Calculated properties

r2SCAN+SOC predicts that Sb₂S₂Te in R3m, rhombohedral (remark: doubtful: it includes the strain energy of another functional's geometry) has a formation energy of -0.2 eV/atom.
DFT-HSE06 gives K₃NaTe₂ in P4̄m2, tetragonal a formation energy of -1.1 eV/atom.
WC predicts that MoPt₃Al₂ in P4/mmm, tetragonal (remark: doubtful: it includes the strain energy of another functional's geometry) has a formation energy of -0.7 eV/atom.
optB86b-vdW predicts that Rb₂AuCl in Cmcm, orthorhombic (remark: doubtful: it includes the strain energy of another functional's geometry) has a formation energy of -1.2 eV/atom.
AM05 predicts that Hf₃Sb in Pm3̄n, cubic has a formation energy of -0.3 eV/atom.
DFT-r2SCAN gives CaNiCuSi in P6₃mc, hexagonal a formation energy of -0.5 eV/atom.
DFT (LDA) predicts that BaIn2Te4 in I422 has a formation energy of -0.8 eV/atom.
rev-vdW-DF2 predicts that CdAl2Te4 in I422 has a formation energy of -0.4 eV/atom.
r2SCAN-L predicts that Hf2NbCN2 in I4/mmm has a formation energy of -1.5 eV/atom.
WC gives yavapaiite-type BaGeP2O8 in C2/m (remark: doubtful: it includes the strain energy of another functional's geometry) a formation energy of -2.4 eV/atom.
rev-vdW-DF2 predicts that SiAsH in R3m, rhombohedral has a formation energy of 0.0 eV/atom.
PET-OMat-S (machine-learned potential) predicts that Ta3PdZn2 in P4/mmm has a formation energy of -0.1 eV/atom.
rVV10 predicts that InSn in Pm3̄m, cubic (remark: doubtful: it includes the strain energy of another functional's geometry) has a formation energy of 0.1 eV/atom.
DFT (LDA) gives SrMg₇O₈ in P3m1, trigonal (remark: doubtful: it includes the strain energy of another functional's geometry) a formation energy of -2.9 eV/atom.
MACE-MPA-0 (machine-learned potential) gives YHfNO₂ in I2₁2₁2₁, orthorhombic a formation energy of -2.9 eV/atom.
DFT (LDA) gives YAuZnAl₂ in I4mm, tetragonal a formation energy of -0.6 eV/atom.
r2SCAN+SOC predicts that Pb₃Si in Pmma, orthorhombic has a formation energy of 0.3 eV/atom.
HSE06+D3(BJ) predicts that Hf₂SSe₂Te in P3m1, trigonal has a formation energy of -1.5 eV/atom.
rev-vdW-DF2 predicts that BaCaTe₂ in R3m, rhombohedral (remark: doubtful: it includes the strain energy of another functional's geometry) has a formation energy of -1.7 eV/atom.
DFT-r2SCAN predicts that Zn₂N in Pnnm, orthorhombic has a formation energy of 0.3 eV/atom.
DFT-r2SCAN predicts that Pb₂Sn₄Te₃Se₃ in C2/m, monoclinic has a formation energy of -0.4 eV/atom.
DFT (LDA) predicts that Mn₃Ni₂ in P4/mmm, tetragonal (remark: doubtful: it includes the strain energy of another functional's geometry) has a formation energy of 0.2 eV/atom.
PET-OMAD-S (machine-learned potential) predicts that TiW in Fd3̄m, cubic has a formation energy of -0.1 eV/atom.
DFT-r2SCAN predicts that Pd10ZnAg in C2/m has a formation energy of -0.1 eV/atom.
r2SCAN+D3(BJ)-ATM predicts that CdBi₂HfO₆ in R3, rhombohedral has a formation energy of -2.0 eV/atom.
DFT-r2SCAN predicts that Sr₂K₂NiO₂Te₂ in I4/mmm, tetragonal (remark: not the ground state) has a formation energy of -1.5 eV/atom.
DFT-r2SCAN predicts that LiB in P6₃/mmc, hexagonal has a formation energy of -0.2 eV/atom.
DFT-HSE06 gives CGe₂Si₅ in I4̄2m, tetragonal a formation energy of 0.1 eV/atom.
DFT-r2SCAN predicts that Pd₂CuAl₃ in P3̄m1, trigonal has a formation energy of -0.7 eV/atom.
SCAN predicts that Ag₃Cu₅ in Cmmm, orthorhombic (remark: doubtful: it includes the strain energy of another functional's geometry) has a formation energy of 0.1 eV/atom.
DFT-PBEsol predicts that Na₂MgGeTe₄ in I4̄2m, tetragonal has a formation energy of -0.6 eV/atom.
DFT-r2SCAN predicts that ZrCo₃B in Pm3̄m, cubic has a formation energy of -0.3 eV/atom.